Computed values

[PBEsol] GeSi5C5Sn in Pm, point defect P(Sn), 1 of 4 replaced: density of states N(E) averaged over approximately E_F ± 0.4 eV = 0.113 states/eV per atom
[PBEsol] Ba2LaPd4Sn3 in P-4m2: density of states N(E) averaged over approximately E_F ± 0.4 eV = 0.621 states/eV per atom
[LDA] CaMg2Cu2 in P-1: density of states N(E) averaged over approximately E_F ± 0.4 eV = 0.453 states/eV per atom
[HSE06] Mg6YTi in P4/mmm, neutral Y-on-Mg antisite (site 2 of 2), 32-atom cell: density of states N(E) averaged over approximately E_F ± 0.4 eV = 0.490 states/eV per atom, spin polarisation near the Fermi level = -10.91 %, net spin magnetization integrated over the cell = 10.51 μ_B, largest single-site spin moment (m_max) = 1.886 μ_B
[r²SCAN] Pd6Ag5Bi in Cmmm: density of states N(E) averaged over approximately E_F ± 0.4 eV = 0.306 states/eV per atom
[WC] Ca2LaIn9 in P4/mmm, Sr substituting for Ca, 1 in 4: density of states N(E) averaged over approximately E_F ± 0.4 eV = 0.514 states/eV per atom
[HSE06] Sr6Au9Ag3Al10Cd2 in P2, pair in the close arrangement: density of states N(E) averaged over approximately E_F ± 0.4 eV = 0.403 states/eV per atom
[PBEsol] MgRhCuSn in F-43m, In substituting for Sn, 25% In (remark: doubtful): density of states N(E) averaged over approximately E_F ± 0.4 eV = 0.394 states/eV per atom
[r²SCAN] VPt5Ni6 in Immm: density of states N(E) averaged over approximately E_F ± 0.4 eV = 1.280 states/eV per atom
[r²SCAN] HfRhNiSn in F-43m, point defect Hf(Ni)⁰, 32-atom host supercell: density of states N(E) averaged over approximately E_F ± 0.4 eV = 0.633 states/eV per atom
[HSE06] BaCaMgZn in F-43m, neutral Mg-on-Ca antisite, 32-atom cell: density of states N(E) averaged over approximately E_F ± 0.4 eV = 0.740 states/eV per atom
[SOGGA] Sc2SiS in Cmcm, point defect V(Sc)⁰ (7-fold site), 32-atom host supercell: density of states N(E) averaged over approximately E_F ± 0.4 eV = 0.493 states/eV per atom
[r2SCAN-L] Ca3Cu2O5 in Immm: density of states N(E) averaged over approximately E_F ± 0.4 eV = 0.193 states/eV per atom
[v2-sregTM] MgNb2Ir3 in P4/mmm: density of states N(E) averaged over approximately E_F ± 0.4 eV = 0.734 states/eV per atom
[HISS] Mg14GaSn in P-6m2, point defect N(i)⁰, 32-atom host supercell: density of states N(E) averaged over approximately E_F ± 0.4 eV = 0.334 states/eV per atom
[PBEsol] Pd12In3Sn in P4/mmm, point defect V(In)⁰ (site 1 of 2), 32-atom host supercell: density of states N(E) averaged over approximately E_F ± 0.4 eV = 0.797 states/eV per atom